orthorhombic barium cadmium oxide (BaCdO2) (space group Pnma) | r²SCAN | density ρ: 6.91 g/cm^3 | E_hull (compound itself excluded from the hull): -23 meV per atom | cohesive energy: 4.24 eV/atom
cubic intermetallic Y2PdIn (space group Fm-3m) | r²SCAN | ΔEf: -0.69 eV/atom